TmRhAl (Pnma, orthorhombic), (101) face; learned potential, on a structure that it relaxed and DFT didn't; E_ads(H) from an ML potential on its own relaxed geometry without DFT relaxation -0.55 eV; CH3 adsorption energy from a machine learning potential (structure relaxed with that potential, not DFT) 0.30 eV; MLIP adsorption energy of H relative to that of CH3 (MLIP-relaxed structure, no DFT relaxation) -0.85 eV